Task: estimate the SevenNet-l3i5+D3(BJ) (machine-learned potential) result for CdZnMg4O6 in Pm, no. 6.
Answer: cell volume per atom 10.2 Å³ per atom

Q: What does HSE06 give for a neutral interstitial H atom in Zn6Au6Ca in P6/mmm, no. 191 (39-atom supercell, elemental reference states) (remark: doubtful: it includes the strain energy of another functional's geometry)?
A: The ΔE_f is 0.68 eV.

Q: What does r2SCAN give for a neutral Zn vacancy (12-fold site) in Zn5YMg7 in Cm, no. 8 (periodic cell with 26 atoms)?
A: The mean outward relaxation of the nearest neighbours around the defect is -0.001 Å and the maximum host-atom displacement is 0.160 Å.

Task: estimate the r2SCAN+SOC result for a (10-11) slab of Ir2Sc4Si in R-3m, no. 166 (d_slab = 15.4 Å).
Answer: density of states within about 0.2 eV of the Fermi energy 0.589 states/eV per atom